DFT results

According to LAK on r2SCAN geometries, a Ga atom (bonded to 4 O; 3.98 Å from the defect) at an O vacancy holding two H (charge +2; as one H on metal and a hydroxyl; the missing O was bonded to 1 In and 2 Ga; nearest metals Ga at 1.7 Å, In at 2.2 Å, Ga at 2.5 Å, Zn at 3.0 Å and Ga at 3.5 Å) in amorphous InGaZnO4 of low density (5.53 g/cm³) (remark: such values missed their lab check; a learned potential made the glass) has a ⁷¹Ga quadrupolar coupling constant C_Q of -23.9 MHz.